{"formula": "HfZrO4", "sg": "Pc", "case": "Mg on Hf's site next to W on Hf's site, polar orthorhombic phase, Hf and Zr in alternate (001) planes, charge -1, spin 1/2, about C1 symmetry, nucleus: Zr with 7 O at 2.02 to 2.26 Å, 3.44 Å from the atom with the most spin", "xc": "DD-PBE0 on HSE06 geometries", "remark": "hardly checked against measurements for such a metal; the isotropic part is numerically unsure by about 3 MHz; the isotropic part lacks core polarization", "⁹¹Zr Fermi contact term A_iso [MHz]": -14.5}
{"formula": "non-crystalline Ga-Zn oxide of metal composition Ga:Zn = 1:2", "case": "O atom (of a hydroxyl; neighbours Zn at 1.94 Å (which has 4 O), Zn at 2.04 Å (4 O), Zn at 2.14 Å (4 O); H at 0.971 Å; 0.97 Å from the defect) at an O vacancy holding two H (charge +2; as one H on metal and a hydroxyl; the missing O was bonded to 1 Ga and 3 Zn; nearest metals Ga at 1.7 Å, Zn at 2.1 Å, Zn at 2.3 Å, Zn at 2.9 Å and Ga at 3.4 Å)", "xc": "HSE06 on r2SCAN geometries", "remark": "such values missed their lab check; a learned potential made the glass", "¹⁷O C_Q [MHz]": -6.12, "quadrupolar asymmetry parameter η_Q": 0.39}
{"formula": "α-alumina", "sg": "R-3c, No. 167", "case": "Mo interstitial (Mo(i)), charge +1, spin 1/2, about Ci symmetry, nucleus: O with 4 Al at 1.88 to 2.14 Å and 1 Mo at 2.12 Å, 2.12 Å from the atom with the most spin, mean of 2 alike", "xc": "DD-PBE0 on HSE06 geometries", "¹⁷O hyperfine coupling (A_xx + A_yy + A_zz)/3 [MHz]": 1.52, "axial component of the ¹⁷O hyperfine tensor, (A∥ − A_iso)/2 [MHz]": -3.87, "e²qQ/h for ¹⁷O [MHz]": 1.67, "∫(ρ↑ − ρ↓) dV over the atom's Voronoi cell [electrons]": 0.034}
{"formula": "hydrogen-terminated 4H-SiC(0001) with one Si-H bond per top-layer Si atom", "case": "etch step (*C)3Si(OH) + H2O(g) → (*C)2Si(OH)2 + *CH (H2O breaking the Si-C back bond), in-plane cell area of 0.98 nm²", "xc": "transition-state theory on RPBE//r2SCAN+rVV10", "remark": "r2SCAN+rVV10 missed its lab check on barriers; on the hexagonally stacked one of this polytype's two terraces", "base-10 logarithm of the reaction rate in s⁻¹ per unoccupied site, starting from the gaseous reactant at 1 Torr and 25 °C": -54.8, "base-10 logarithm of the reaction rate in s⁻¹ per unoccupied site, starting from the gaseous reactant at 1 Torr and 250 °C": -30.7, "base-10 logarithm of the reaction rate in s⁻¹ per unoccupied site, starting from the gaseous reactant at 1 Torr and 600 °C": -17.7}
{"formula": "an extra Ir atom in amorphous SiO2 with one OH group to six Si", "case": "charge +1, Fermi level at mid-gap, mean over cells' lowest sites", "xc": "r2SCAN", "remark": "not checked against measurements; the glass is a bond-switching model; the glass settled further in some cells", "incorporation energy with respect to bulk Ir [eV]": 4.77, "insertion energy relative to an isolated Ir atom [eV]": -2.33}
{"formula": "α-cristobalite SiO2(101) with 4.9 single silanols per nm²", "case": "loss peak (mostly the O-H stretch of weakly hydrogen-bonded OH bonded to Si; the lower in wavenumber of 2 such) in the infrared difference spectrum (after less before, reacting groups only, field normal to the surface, 20 cm-1 line width) of the step O-SiMe3* + HfCl4 → O-HfCl3* + SiMe3Cl (earlier: SiMe3(NMe2) binds at O-H and loses NMe2 as HNMe2), 1.6 nm² cell", "xc": "r2SCAN+rVV10", "remark": "not checked against measurements; the product may have lower forms", "I_IR lost per cell (one line of equal height) [km/mol]": 15}
{"formula": "formation of 2 NH2* from N2H4* on Ru(0001) at a precoverage of 2.9 PF3 nm⁻²", "case": "A = 1.02 nm²", "xc": "harmonic transition-state theory on RPBE//rev-vdW-DF2", "log10 k_fwd (s⁻¹) at 200 °C": 9.2, "log10 k_fwd (s⁻¹) at 300 °C": 9.9, "log10 k_fwd (s⁻¹) at 400 °C": 10.4, "300 °C reverse rate constant per site at unit coverages, log10(k/s⁻¹)": -3.8}
{"formula": "wurtzite GaN", "sg": "P63mc", "case": "Cd on Ga's site next to interstitial F, charge -1, C1 but nearly Cs symmetry, local vibrational mode: the 6th highest of 8, in a phonon gap", "xc": "r2SCAN", "remark": "its lab check passed, but had no case like this", "harmonic ¹⁴N → ¹⁵N isotope shift for an N atom 2.27 Å from the defect F atom [cm^-1]": -3.2}
{"formula": "bare Ta(110)", "case": "Si atom (in C4H12NSi; bonded to N and 2 C, and to 3 Ta of the surface) of reacted SiMe2(NMe2)2 (split into C4H12NSi (on Ta), C2H5N (on Ta) and H (on Ta)), coverage 0.81 per nm²", "xc": "RPBE ΔSCF on r2SCAN+rVV10 geometries", "remark": "its lab check passed, but had no case like this; other products may be lower", "BE(Si 2p3/2) relative to the Fermi edge with single-line experimental calibration [eV]": 100.21}
{"formula": "interstitial H near the interface of HfO2 on In-terminated InP(001)", "case": "1.3 Å into the InP from interface 2, the lower cation-terminated (001) face of InP against HfO2, bonded to 1 O at charge +1, bonded to 1 Hf + 1 In at charge -1", "xc": "HSE06", "remark": "one site in one model", "integrated spin density in charge state 0 [μ_B]": 1, "length of the shortest bond formed by the H atom, with P, charge state 0 [Å]": 1.517, "IAO charge of the H atom, charge state 0 [e]": -0.08, "maximum Hirshfeld spin moment on a single atom (In), charge state 0 [μ_B]": 0.25}
{"formula": "gallium aluminum arsenide Ga7AlAs8", "sg": "F-43m, No. 216", "case": "C interstitial (C(i)), alloy with ordered site occupancies", "xc": "DD-RSH-CAM", "remark": "a lower state may be missing; this method missed its lab check on levels", "free-to-bound emission linewidth at room temperature (hole capture in charge state -1) [eV]": 0.35}
{"formula": "β-Si3N4(0001) with 6.0 NH2 and 6.0 NH per nm²", "case": "band of the skeletal bend at C bonded to O and Ru (mixed with the skeletal bend at Ru bonded to six C and N; the higher in wavenumber of 2 such; one mode per cell) at the reacting site after the step Ru(chd)(CO)3 → Ru(chd)(CO)2* + CO (chd = 1,3-cyclohexadiene), 1.5 nm² cell", "xc": "PBEsol", "remark": "such values missed their lab check in r2SCAN+rVV10; the product may have lower forms; less sure, as it couples to atoms that were held", "vibrational frequency in the harmonic approximation [cm^-1]": 600}
{"formula": "a-InGaZnO (In:Ga:Zn = 3:1:1)", "case": "O atom (bonded to 1 In and 2 Ga; 3.44 Å from the defect) at interstitial H (charge +1; as a hydroxyl; nearest metals In at 2.6 Å, Ga at 2.7 Å, In at 2.7 Å, In at 2.8 Å and In at 2.8 Å)", "xc": "HSE06 on r2SCAN geometries", "remark": "such values missed their lab check; a learned potential made the glass", "¹⁷O C_Q [MHz]": 5.58}
{"formula": "MoCl5 on an initially clean (110) surface of In0.5Ga0.5As", "case": "adsorbed as the whole molecule, 0.69 per square nanometre", "xc": "RPBE-D3//r2SCAN+rVV10", "remark": "the same calculation in r2SCAN+rVV10 missed its lab check; partly dissociated, with a bond stretched by over 18%; the alloy is an ordered stand-in", "adsorption energy (negative if bound) [eV]": -1.82}
{"formula": "cation–anion codoped Pca2₁ Hf0.5Zr0.5O2 (Al on 6.25% of cation sites, H on 3.12% of anion sites)", "case": "all stresses relaxed to zero, one SQS model Hf15Zr15Al2O62H2, homogeneous (not domain-wall) switching with polar and spacer layers swapped", "xc": "LDA", "remark": "the same calculation in r2SCAN+rVV10 missed its lab check; the saddle didn't fully converge; real films switch at far lower fields", "intrinsic coercive field from max. dE/dP along the path, forward switching [MV/cm]": 9.1, "theoretical intrinsic coercivity from the steepest slope of the polarization-reversal path, backward [MV/cm]": 6.1}
{"formula": "bare Rh(111) surface", "case": "surface Rh atom (bonded to 9 Rh, and to Cl and W of the adsorbate; 0.1 Å above the adsorbate-free surface's top heavy atom; one of 2 alike) beside the adsorbed product of the step WCl4* → WCl3* + Cl* (earlier: WCl5 dissociates at its bond to Cl), surface coverage 1.01 nm⁻²", "xc": "r2SCAN ΔSCF on r2SCAN+rVV10 geometries", "remark": "its lab check passed, but had no case like this; the product may have lower forms", "BE(Rh 3d5/2) relative to the Fermi edge with single-line experimental calibration [eV]": 306.78, "binding energy offset of the rhodium 3d5/2 photoemission peak from the substrate's own peak [eV]": -0.44, "Rh 3d5/2 initial-state shift vs. the substrate line [eV]": -0.51, "ΔBE_final(Rh 3d5/2) vs. substrate peak [eV]": 0.07}
{"formula": "polar Pca2_1 Hf0.5Zr0.5O2(001) slab between the (111) faces of two molybdenum electrodes shorted together", "case": "sharp-interface monodomain model, 8 cation planes, ordered alloy supercell, Mo (bcc, Im-3m) strained to the film's in-plane cell, cubic fluorite reference for P", "xc": "LDA on r2SCAN+rVV10 geometries", "remark": "the same calculation in r2SCAN+rVV10 missed its lab check; the electrode is strained by up to 6.3%; an electrode reconstructed; includes any change in the interface's bonding", "ΔΦ_B for electrons (P away from electrode − P toward electrode) [eV]": -1.02}
{"formula": "hexagonal lanthanum oxide", "sg": "P-3m1, No. 164", "case": "Hf–Al defect pair (Hf(La)–Al(La)), charge state +1", "xc": "r2SCAN", "remark": "such values missed their lab check", "O 1s E_B(defective) − E_B(pristine) in the initial-state picture for an atom 0.9 Å from the defect centre [eV]": 0.41, "O 1s E_B(defective) − E_B(pristine) in the initial-state picture for an atom 2.2 Å from the defect centre [eV]": -0.11, "initial-state contribution to the O 1s XPS binding-energy shift from the pristine crystal, averaged over 2 atoms 2.6 Å from the defect centre [eV]": 0.31, "initial-state contribution to the O 1s XPS binding-energy shift from the pristine crystal, averaged over 2 atoms 2.9 Å from the defect centre [eV]": 0.23, "initial-state contribution to the O 1s XPS binding-energy shift from the pristine crystal, averaged over 2 atoms 3.0 Å from the defect centre [eV]": 0.38, "O 1s E_B(defective) − E_B(pristine) in the initial-state picture for an atom 3.8 Å from the defect centre [eV]": 0.49}
{"formula": "single Mg atom adsorbed on Pd(100)", "xc": "RPBE", "remark": "the same calculation in r2SCAN+rVV10 missed its lab check on barriers; the slab's magnetism may be an artefact", "lowest hopping diffusion barrier [eV]": 0.614, "adatom–surface atom exchange barrier, E_ex [eV]": 0.813}
{"formula": "(001)-oriented ferroelectric KNbO3 film (P4mm) sandwiched between short-circuited VN(001) electrodes", "case": "17 cation planes thick, ending in KO, rock-salt VN strained to fit the film, started as one domain, polarity named as it started, planes counted from the interface that the polarization points away from", "xc": "r2SCAN+rVV10", "remark": "not checked against measurements; the film split into two opposed domains, so its polarization and field are only means", "Fermi-level density of states of cation layer 1 [per eV per cation]": 0.034, "Fermi-level density of states of cation layer 2 [per eV per cation]": 0.35, "Fermi-level density of states of cation layer 3 [per eV per cation]": 0.0048, "Fermi-level density of states of cation layer 4 [per eV per cation]": 0.52, "Fermi-level density of states of cation layer 5 [per eV per cation]": 0.0069, "Fermi-level density of states of cation layer 6 [per eV per cation]": 0.57}
{"formula": "H-covered (000-1) surface of AlN", "case": "reaction H* → H(g) (desorption of a radical) at a surface N atom, 3/4 ML H, 1.00 nm² supercell", "xc": "rev-vdW-DF2//r2SCAN+rVV10", "remark": "not checked against measurements", "desorption reaction energy [eV]": 4.78}
{"formula": "Hf0.5Zr0.5O2 (polar orthorhombic Pca2₁) doped with Ho on 18.8% of the cation sublattice and charge-balanced by vacancies on 4.69% of O sites", "case": "stress-free, Hf13Zr13Ho6O61 SQS supercell, one configuration", "xc": "r2SCAN", "remark": "the polar phase is strongly distorted; a more distorted form of the stress-free polar phase is lower", "mean static relative permittivity at constant strain": 25.7, "κ along the long axis a (static, fixed strain)": 22.3, "clamped static relative permittivity along b": 24.9, "ε_c at fixed strain (static, polar axis)": 30.0}
{"formula": "Si (silicon)", "case": "Cu–Zn defect pair (Cu(i)–Zn(Si)), total magnetic moment 1 μB for q = 0 and 0 μB for q = -1", "xc": "HISS + one-dimensional multiphonon theory with HSE06 coupling", "remark": "from an extrapolated curve; other routes probably dominate; such values missed their lab check badly, and real capture can be far faster", "direct NMP hole capture cross section, 300 K, charge state -1 [cm²]": 5.3e-17}
{"formula": "Al(CH3)2Cp adsorbed on Al-terminated Ni2Al3(10-11)", "xc": "detailed balance with unit sticking on r2SCAN+rVV10//rev-vdW-DF2", "remark": "the same calculation in rev-vdW-DF2 missed its lab check on binding energies; an adsorbate's ring lies on the surface, and has nearly left its metal", "log10 of the desorption rate constant in s⁻¹ at 200 °C": -0.4, "log10 of the desorption rate constant in s⁻¹ at 300 °C": 3.2, "log10 of the desorption rate constant in s⁻¹ at 400 °C": 5.7}
{"formula": "PH2 adsorbed on the Al/Cu-terminated (001) surface of η2-CuAl, indexed with b < c < a", "xc": "rev-vdW-DF2", "minimum adsorbate–surface P–Al distance [Å]": 2.45, "length of the P–H bond in the adsorbed state [Å]": 1.43}
{"formula": "amorphous Ga2O3", "case": "Ga atom (bonded to 4 O; to 5 O without the defect; 2.03 Å from the defect) at an O vacancy (charge +2; the missing O was bonded to 3 Ga; nearest metals Ga at 1.9 Å, Ga at 1.9 Å, Ga at 2.0 Å, Ga at 3.1 Å and Ga at 3.2 Å)", "xc": "HSE06 on r2SCAN geometries", "remark": "such values missed their lab check; a learned potential made the glass", "⁷¹Ga NMR quadrupolar coupling parameter C_Q [MHz]": 17.2}
{"formula": "non-crystalline In-Zn oxide of metal composition In:Zn = 1:5", "case": "In atom (bonded to 6 O; 3.84 Å from the defect) at an O vacancy holding two H (charge 0; as two H on metals; the missing O was bonded to 2 In and 2 Zn; nearest metals Zn at 2.1 Å, Zn at 2.1 Å, In at 2.2 Å, In at 2.8 Å and Zn at 3.2 Å)", "xc": "r2SCAN", "remark": "such values missed their lab check, which had only other elements; a learned potential made the glass", "¹¹⁵In C_Q [MHz]": -340, "quadrupolar asymmetry parameter η_Q": 0.31}
{"formula": "a parallel bilayer of Bi2Se3 midway between AbCaB CaBcA and AbCaB AbCaB stacking", "case": "sites lettered from the bottom, anions in capitals", "xc": "HSE06-D3(BJ) on r2SCAN+rVV10 geometries", "remark": "not checked against measurements; sensitive to the layer spacing, which this method didn't relax", "energy relative to AbCaB CaBcA stacking [meV per unit cell]": 64.44}
{"formula": "atomic Cl adsorbed on Si-terminated CoSi2(111) precovered with 3.6 N(CH3)2 per nm²", "case": "1.12 nm² cell", "xc": "rev-vdW-DF2", "minimum adsorbate–surface Cl–Si distance [Å]": 2.21}
{"formula": "diamond (carbon)", "case": "Sn–Al defect pair (Sn(C)–Al(C)), charge 0, spin 1/2, about Cs symmetry, nucleus: C with 2 C at 1.45 Å, 1 Al at 1.76 Å and 1 Sn at 2.13 Å, with the most spin", "xc": "PBEsol on HSE06 geometries", "A_iso(¹³C) [MHz]": 97.5, "dipolar ¹³C hyperfine coupling constant T (A∥ = a_iso + 2T) [MHz]": 39.8, "∫(ρ↑ − ρ↓) dV over the atom's Voronoi cell [electrons]": 0.343}
{"formula": "a-InGaZnO (In:Ga:Zn = 2:3:1)", "case": "In atom (with a share of the trapped electrons; neighbours O at 2.13, 2.23, 2.24, 2.31 and 2.60 Å; nearest metal Ga at 2.76 Å; 2.87 Å from the defect) at an O vacancy holding one H (charge -1; as H on metal; the missing O was bonded to 2 In, 1 Ga and 1 Zn; nearest metals In at 2.1 Å, Zn at 2.1 Å, Ga at 2.3 Å, In at 2.9 Å and Ga at 3.4 Å)", "xc": "r2SCAN", "remark": "not checked against measurements; a learned potential made the glass; it may ionize in a larger cell; metals trap two of the electrons, and in HSE06 such forms are almost never as stable as charge +1; without the cell's charged background, about 0.2 eV higher per unit of positive charge; with the core hole its sign may differ", "initial-state In 1s core-level shift (CLS) from the mean In binding energy in the defect-free film [eV]": 0.27, "initial-state In 1s core-level shift (CLS) from the same atom's binding energy in the pristine structure [eV]": 0.04}
{"formula": "O-substituted 4H-SiC (P63mc, dopant concentration 7.6×10²⁰ cm⁻³, 1.56% of Si positions)", "case": "neutral dopants in a periodic supercell, hexagonal site with 4 C neighbours, lattice fixed at the undoped host's r2SCAN values, site symmetry m, without spin-orbit coupling", "xc": "LAK on r2SCAN geometries", "remark": "not checked against measurements; another form is close in energy, and other methods may prefer it; one dopant per cell can't show mixed charge states", "number of mobile carriers per dopant in the bands of the host": 0.00}